- reaction Hf(CH3NCH2)(N(CH3)2)2(Cp)* → Hf(N(CH3)2)2(Cp)* + CH3NCH2* on Si-terminated HfSi(210) (axes b < c < a): harmonic transition-state theory on optB88-vdW//rev-vdW-DF2 (remark: the same calculation in rev-vdW-DF2 missed its lab check on barriers; no saddle was found on the path) log10(kf/s⁻¹) at 200 °C 11.1, log10(kf/s⁻¹) at 300 °C 11.7, log10(kf/s⁻¹) at 400 °C 12.1, log₁₀(k_−1/s⁻¹), reverse step, per site with θ = 1 for each reacting adsorbate, T = 300 °C 4.6
- Nb4N3 [I4/mmm, #139], Cr interstitial defect: PBEsol on r²SCAN geometries (remark: not checked against measurements) E_sol(Cr) vs. bulk Cr 4.89 eV
- wurtzite AlN with Mg on 8.33% of the cation sites and Hf on 8.33% of the cation sites, (0001) film at +2% biaxial strain, one quasi-random Al40Mg4Hf4N48 cell, uniform polarization reversal through the layered hexagonal structure: r²SCAN+rVV10 (remark: this method missed its lab check; real films switch at far lower fields) theoretical intrinsic coercivity from the steepest slope of the polarization-reversal path, forward 20.6 MV/cm, intrinsic Ec from the steepest slope of the path (backward) 20.3 MV/cm
- solid Gd(hmds)(C5Me5)2, molecular crystal, space group P-3, Z = 6 in the primitive cell, hypothetical structure based on the La analogue: r²SCAN+rVV10//rev-vdW-DF2 (remark: the same calculation in rev-vdW-DF2 missed its lab check on differences between like compounds) sublimation energy excluding zero-point and thermal contributions 152.3 kJ mol⁻¹, heat of sublimation at 298 K (approximated as static energy − 2RT) 147.3 kJ mol⁻¹
- pristine surface of amorphous Al2O3, surface Al atom (bonded to 3 O, and to C of the adsorbate; 0.1 Å below the adsorbate-free surface's top heavy atom) beside intact adsorbed AlMe3, at a coverage of 0.90/nm²: PBEsol ΔSCF on r²SCAN+rVV10 geometries (remark: its lab check passed, but had no case like this; one small patch, and a learned potential made the glass; its calibration, in a metal, may not carry over; at best metastable, as a reacted form is lower) Al 2p3/2 core-level binding energy (CLBE, from the surface's pre-adsorption vacuum level, aligned to one measured peak) 79.35 eV
- a-InGaZnO4 (cooling rate 270 K/ps), O atom (neighbours Zn at 1.93 Å (which has 3 O), Zn at 2.02 Å (4 O), In at 2.10 Å (5 O), In at 2.25 Å (6 O); 2.25 Å from the defect) at an O vacancy (charge +2; the missing O was bonded to 1 In and 3 Zn; nearest metals Zn at 1.9 Å, Zn at 2.1 Å, In at 2.6 Å, Zn at 2.9 Å and Ga at 3.3 Å), 1 eV broadening, energies calibrated against the measured ZnO peak: LAK with a full core hole on r²SCAN geometries (remark: not checked against measurements; a learned potential made the glass; includes a lasting rearrangement of the glass) maximum cross-section σ_max of the 1st of 4 O K-edge absorption peaks 1.01 Mb, O K-edge XAS intensity at the top of peak 2 of 4 (as a cross section) 0.81 Mb, O K-edge XAS peak height (absolute cross section, 3rd of 4 peaks) 0.79 Mb, O K-edge absorption cross section at the 4th of 4 peaks 0.43 Mb
- amorphous In-Ga-O with In:Ga = 2:1, O atom (bonded to 2 In and 1 Ga; 3.25 Å from the defect) at an O vacancy (charge +2; the missing O was bonded to 3 In; nearest metals In at 2.3 Å, In at 2.6 Å, Ga at 2.9 Å, In at 3.3 Å and Ga at 3.4 Å): r²SCAN (remark: such values missed their lab check; a learned potential made the glass; the sign means little, as η is near 1) electric quadrupole coupling constant C_Q of the O-17 nucleus -5.11 MHz, ηQ 0.99
- c-boron nitride, B-on-N antisite, total magnetic moment 2 μB for q = 0 and 1 μB for q = -1: HISS (remark: the spin is unsure; from an extrapolated curve; such barriers missed their lab check, and real ones can be far lower) height of the crossing point above the initial-state minimum in the configuration coordinate diagram, electron capture at q = 0 2.04 eV, classical hole capture barrier at charge -1 from the configuration coordinate diagram 1.69 eV
- dissociation of adsorbed MoO2Cl2 into adsorbed MoO2Cl and Cl on O-precovered Mo(110) (10.7 O atoms per nm²), supercell area of 1.12 nm²: harmonic transition-state theory on r²SCAN+rVV10//rev-vdW-DF2 (remark: the same calculation in rev-vdW-DF2 missed its lab check on clean surfaces' barriers; the layer rearranges into a higher form than its reference, and a lower one may exist; an adsorbed state may be short-lived; it may split as it lands; the layer has a lower arrangement that the search missed; the saddle has no imaginary mode on a rigid slab; DFT didn't follow the whole path; may be too fast, as any rise to the separated fragments isn't counted) log10(kf/s⁻¹) at 200 °C 9.7, log10(kf/s⁻¹) at 300 °C 10.2, log10(kf/s⁻¹) at 400 °C 10.5
- gaseous Ta(NtBu)(NMe2), name: (tert-butylimido)(dimethylamido)tantalum: binary-encounter-Bethe (BEB) theory on G0W0 levels//ωB97X-D3(BJ) (remark: not checked against measurements) 50 eV total electron ionisation (EI) cross-section 28.5 Å², 70 eV total electron ionisation (EI) cross-section 29.5 Å², 100 eV total electron ionisation (EI) cross-section 28.2 Å², 200 eV total electron ionisation (EI) cross-section 22.0 Å², 500 eV total electron ionisation (EI) cross-section 12.7 Å², 1000 eV total electron ionisation (EI) cross-section 7.68 Å²
- the gas-phase abstraction GeH4 + F → GeH3 + HF: ωB97X-D3(BJ) newly formed F–H bond distance in product 2 0.93 Å, second-product Mayer bond order for the newly created F–H bond 0.97, Hirshfeld charge on F in the second product -0.22 e
- a 3-atom Nb cluster on a free monolayer of MoS2, with one top S in 16 missing, lowest form found, unreacted with the surface: PBEsol (remark: the same calculation in r2SCAN+rVV10 missed its lab check; each separated part has a vacancy of its own; rests on an intact structure that is metastable against reacting with the surface; the flat form isn't level) cluster binding energy per atom vs. separated adatoms on the surface (positive = bound) -0.48 eV, ΔE for detaching one adatom to infinite separation on the surface -1.00 eV
- the aqueous oxidation of the Si-Si bond of SiF3-SiF3 (a cluster model of silicon) by peracetic acid, 3 further explicit waters, etchant at 1 mol/L, multistep oxidation: ωB97M-V/SMD//B3LYP-D4 (remark: this method missed its lab check) electronic energy ΔE of the prereaction complex referenced to the free reactants -58.4 kJ mol⁻¹, electronic energy of the Si–O bond-forming first transition state with respect to the separated reactants -60.9 kJ mol⁻¹, electronic energy of the first intermediate relative to the separated reactants (with the bond whole) -77.6 kJ/mol, ΔE‡_elec (separated reactants → TS2, Si–O bond formation) -60.5 kJ mol⁻¹, electronic energy of the second intermediate relative to the separated reactants (with the bond whole) -77.8 kJ/mol, E_elec(TS3, H transfer) − ΣE_elec(isolated reactants) -76.9 kJ mol⁻¹
- a single Re adatom on Ni(111): RPBE (remark: functionals disagree on its spin) distance to the closest Ni atom at the transition state for the easiest surface hop 2.29 Å, vertical distance above the clean surface's outermost atom at the saddle of the minimum-barrier hop 1.76 Å, Bader charge at the saddle point of the lowest-barrier hop 0.09 e, absolute Hirshfeld spin moment of the adatom at the saddle point of the easiest hop 2.36 Bohr magnetons
- HfO2/SiO2 on strained Si0.75Ge0.25(001) with the in-plane lattice constant of Si, Si atom (bonded to 2 Si at 2.35 to 2.37 Å, 1 Ge at 2.39 Å and 1 Sb at 2.56 Å; bonded to the added Sb; 1.8 Å into the Si0.75Ge0.25 from the Si0.75Ge0.25/SiO2 interface at the channel's upper face) at a Si dangling bond (backed by one Ge, one O and one Si) with Sb in place of the Si (charge 0; 0.3 Å into the Si0.75Ge0.25 from the Si0.75Ge0.25/SiO2 interface at the channel's upper face) in a stack: PBEsol ΔSCF on HSE06 geometries (remark: atoms' shifts narrowly missed their lab check; one small model of the interface; the alloy is an ordered stand-in; the frozen core made Si's shifts 12% too large in test molecules) defect-induced shift in the Si 2p binding energy of the same atom 0.05 eV, Si 2p core-level shift in the initial-state approximation, with respect to the same atom in the absence of the defect 0.14 eV, contribution of final-state screening to the silicon 2p XPS shift compared with the same atom without the defect -0.09 eV
- a-SiO2 surface at a coverage of 4.1 OH/nm², band of the symmetric Si-O stretch of O bonded to two Si (mixed with the motion of the slab's own bonds; rock of CH2 bonded to C and Si; one mode per cell) at the reacting site before the step O-H* + O-Si(nPr)Cl2* → (O)2Si(nPr)Cl* + HCl (earlier: Si(nPr)Cl3 binds at O-H and loses Cl as HCl), 1.5 nm² surface cell: r²SCAN+rVV10 (remark: such values missed their lab check in r2SCAN+rVV10; one small patch, and a learned potential made the glass; less sure, as it couples to atoms that were held) ω_harm 725 cm-1
- adsorbate-free TiN(100), ordered monolayer of the sulfonic acid C4H10O3S (R-SO3H → RSO3* + ½ H2, R = butyl), 3.2 × 10¹⁴ molecules/cm², 2 per cell: r²SCAN+rVV10 on rev-vdW-DF2 geometries (remark: this kind of calculation missed its lab check; such changes were mostly too negative) work function shift relative to the uncoated surface 1.00 eV
- A-lanthanum(III) oxide, substitutional Sc on the La site, charge -1, spin 1/2, about Cs symmetry, nucleus: La with 7 O at 2.39 to 2.84 Å, 3.75 Å from the atom with the most spin, mean of 2 alike: HSE06 (remark: the cell is far too small for this state) net unpaired spin inside the atomic Voronoi polyhedron 0.092 electrons, Ns↑ − Ns↓ in the atom's PAW sphere 0.001 electrons, PAW-sphere p spin population of the atom 0.004 electrons, d-orbital spin population in the atom's PAW sphere 0.037 electrons, f-orbital spin population in the atom's PAW sphere 0.009 electrons
- ScAl [Pm-3m, #221], B interstitial migration, B2H6 and H2 partial pressures of 1 bar each, dilute-solution approximation, compound formation neglected: r²SCAN+rVV10 + harmonic transition-state theory on rescaled r²SCAN geometries and vibrations (remark: not checked against measurements; the whole cell distorts at a saddle, so it may depend much on the cell's size) log₁₀[Φ/(atoms m⁻¹ s⁻¹)] at 100 °C 6.8
- diamond cubic elemental silicon, Li interstitial defect next to a substitutional Pt dopant, charge 0, spin 1/2, about C1 symmetry, nucleus: Pt with 4 Si at 2.34 to 2.36 Å and 1 Li at 2.50 Å, part of the defect and with the most spin: HSE06 (remark: transition-metal guests' couplings missed their lab check; the ground state is unsure; the orbital term is left out, and may be large) ¹⁹⁵Pt dipolar hyperfine constant A_dip (A∥ = A_iso + 2A_dip) 265 MHz
- the aqueous conversion of [Co(C6H5N3)(OH)(H2O)4]²⁺ (octahedral, singlet, ligand bound by 1 ring N, protonated at ring N) to [Co(C6H4N3)(H2O)5]²⁺ (octahedral, quintet, ligand bound by 1 ring N), balanced by liquid water; ligand, in any protonation state: benzotriazole: r²SCAN-D4/SMD//B3LYP-D4 with no outer waters (remark: not checked against measurements) standard Gibbs free energy change at 25 °C 36.1 kJ mol⁻¹
- an extra Ca atom in hydrogenated amorphous silicon carbonitride (SiCN:H) with 21% H, mean over cells' lowest sites: DD-PBE0 on r²SCAN geometries (remark: not checked against measurements; the glass is a bond-switching model; the guest binds to a flaw of the glass in some cells; a charge between them is left out, as it didn't stay on the guest) (2+/0) CTL above the VBM 1.60 eV
- reaction HCl* → Cl* + H* on Al/Cu-terminated θ-CuAl2(101): harmonic transition-state theory on r²SCAN+rVV10//rev-vdW-DF2 (remark: the same calculation in rev-vdW-DF2 missed its lab check on barriers) log10(kf/s⁻¹) at 200 °C 11.6, log10(kf/s⁻¹) at 300 °C 11.6, log10(kf/s⁻¹) at 400 °C 11.7, log₁₀(k_−1/s⁻¹), reverse step, per site with θ = 1 for each reacting adsorbate, T = 300 °C -3.6, log10 γ at 300 °C, γ = reaction probability per gas-surface collision -0.5
- rutile GeO2 [P42/mnm], Cl migration by the vacancy mechanism, path: the lowest for long-range travel, on O's site, paired with a vacancy of O, charge +1: PBEsol (remark: not checked against measurements) lowest principal value of the elastic dipole difference, saddle point minus orientation-averaged ground state (positive = expansive) 15.7 eV, middle principal value of the elastic dipole difference between the transition state and the orientational average of the ground state, positive for expansion 28.8 eV, largest eigenvalue of ΔPij = Pij(saddle) − ⟨Pij(ground state)⟩ averaged over orientations (positive for lattice expansion) 31.2 eV
- PbZrO3 [Pbam], Ag on Zr's site, in the growth that favours it most, with chemical potentials relative to the elements of 0 eV for Ag and -9.04 eV for Zr: r²SCAN with HSE06 band edges (remark: not checked against measurements) formation energy at the VBM for charge state +1 2.96 eV, formation energy at the VBM for charge state 0 3.38 eV, formation energy at the VBM for charge state -1 4.08 eV, formation energy at the VBM for charge state -2 5.11 eV, formation energy at the VBM for charge state -3 6.43 eV, formation energy at the VBM for charge state -4 10.36 eV
- thermal ALD of Mo5Si3 on Si-terminated Mo5Si3(110) from MoCl4, then SiH3Cl, doses: 10 Pa for 2 s then 100 Pa for 10 s, with 5 s purges: a mean-field microkinetic model on RPBE//rev-vdW-DF2 (worse than guessing on published processes) (remark: this model missed its lab check; some by-products' volatility is assumed; no growth of Mo5Si3; that may be false, as this functional puts deposition too far uphill) net Mo atom uptake per ALD cycle at 100 °C 0.00 atoms/nm², net Si atom uptake per ALD cycle at 100 °C 0.00 atoms/nm², net Mo atom uptake per ALD cycle at 200 °C 0.00 atoms/nm², net Si atom uptake per ALD cycle at 200 °C 0.00 atoms/nm²
- (001)-oriented polar orthorhombic Hf0.5Zr0.5O2 (space group Pca2_1) between short-circuited tantalum-terminated TaN(111) electrodes, monodomain ordered-alloy film 8 cation layers thick, rock-salt TaN strained into registry with it, atomically sharp interfaces, cubic fluorite taken as zero polarization, H added to the top interface at 1/2 per outermost cation, P_down state (away from the top electrode): RPBE on r²SCAN+rVV10 geometries (remark: not checked against measurements) through-thickness electric field in the film (positive along P, negative against it) 5.0 MV/cm
- m-HfO2 in P21/c with Se replacing anions on 1.56% of anion sites, Hf32O63Se supercell, zero stress: HSE06 (remark: not checked against measurements) smallest of the three pseudocubic lattice parameters 5.140 Å, middle pseudocubic lattice parameter 5.219 Å, longest pseudocubic lattice parameter 5.275 Å
- As at the Σ7 (21-30)[0001] symmetric tilt grain boundary in hcp Ru, substituting on the most open Ru site, one solute atom per 0.61 nm²: r²SCAN (remark: this method missed its lab check) segregation energy ΔE_seg from a bulk Ru substitutional site (negative if bound) -0.88 eV
- amorphous 2:1:1 indium-gallium-zinc oxide, Zn atom (bonded to 4 O; 3.43 Å from the defect) at an O vacancy holding one H (charge -1; as H on metal; the missing O was bonded to 1 In, 1 Ga and 1 Zn; nearest metals Zn at 1.5 Å, Ga at 1.8 Å, In at 2.0 Å, Ga at 2.7 Å and Zn at 3.5 Å): r²SCAN (remark: not checked against measurements; a learned potential made the glass; the structure isn't a minimum in HSE06; it may ionize in a larger cell; metals trap two of the electrons, and in HSE06 such forms are almost never as stable as charge +1; without the cell's charged background, about 0.2 eV higher per unit of positive charge; with the core hole its sign may differ) initial-state contribution to the Zn 1s binding energy shift from the average over Zn atoms in the defect-free film 0.13 eV, initial-state Zn 1s core-level binding energy shift relative to the same atom in the defect-free structure 0.03 eV
- clean Pt(111), C atom (in C5O5W; bonded to O and W; C-O 1.13 Å, C-W 2.04 Å) of the adsorbed product of the step W(CO)6 → W(CO)5* + CO*, at a coverage of 0.94/nm²: r²SCAN ΔSCF on r²SCAN+rVV10 geometries (remark: its lab check passed, but had no case like this; the program warned about the relaxation's electronic state; the product may have lower forms; a charge-transfer final state, so the main line may lie higher) C 1s core-level binding energy (CLBE, Fermi-level reference, aligned to one measured peak) 285.96 eV
- β-gallia [C2/m, #12], substitutional Zn on the Ga site next to substitutional Sn on the Ga site, charge +1, spin 1/2, on the Ga site with 4 O at a mean 1.84 Å and the Ga site with 6 O at a mean 2.00 Å, about Cs symmetry, nucleus: Ga with 6 O at 1.92 to 2.08 Å, 2.05 Å from the atom with the most spin, mean of 2 alike: HSE06 (remark: the isotropic part lacks core polarization) principal value of A(⁶⁹Ga) closest to zero -49.4 MHz, gallium-69 hyperfine parameter along the principal axis of second-strongest coupling -50.2 MHz, gallium-69 hyperfine parameter along the principal axis of strongest coupling -51.6 MHz